## Ni2Th2CmN5 in No. 71
DFT-r2SCAN results
formation energy: -1.17 eV per atom